Within PET-OMat-S (machine-learned potential), SnZnHgTe3 (space group Imm2) is found to have a V/N of 37.2 A^3/atom.
Within optB88-vdW, Zr2FeAu3 (space group R-3m) (remark: doubtful) is found to have a V/N of 18.1 A^3/atom.
Ba2Ge (space group Pnma) (+1% uniaxial strain along [100]) was studied in SevenNet-l3i5+D3(BJ) (machine-learned potential), where its energy difference ΔE with respect to the unstrained lattice equals 0.212 meV per atom and its uniaxial normal stress (compression negative) equals 0.176 GPa.
CuPt-ordered In0.5Ga0.5As (+1.5% axial strain along [0001] at fixed cross-section) was studied in SevenNet-0+D3(BJ) (machine-learned potential), where its energy difference ΔE with respect to the unstrained lattice equals 1.671 meV per atom and its uniaxial normal stress (compression negative) equals 1.389 GPa.